First-principles data

- tetragonal ZnBa3ON2 (P4/mmm), valence-band holes: r2SCAN with spin–orbit coupling (remark: The undoped crystal's own electrons and holes change the coefficient by 10 μV/K or more up to 10¹⁸ per cm³ at 600 K and up to 10¹⁹ at 900 K, and the second set's often at heavier doping and lower temperature too. Those values, of which some even have their sign reversed, hang on the gap, and on giving electrons and holes the same relaxation time. r2SCAN usually makes a gap too narrow. HSE06 gives these bands a gap of 1.21 eV) thermopower at 300 K for a doping level of 1e+18 cm⁻³ 538 μV K⁻¹, thermopower at 300 K for a doping level of 1e+19 cm⁻³ 346 μV K⁻¹, thermopower at 300 K for a doping level of 1e+20 cm⁻³ 188 μV K⁻¹, thermopower at 300 K for a doping level of 1e+21 cm⁻³ 98 μV K⁻¹
- NaFeO2 (P41212): r2SCAN+U and HSE06 (remark: signs depend on the cell's orientation) piezoelectric constant e14 0.02 C m⁻²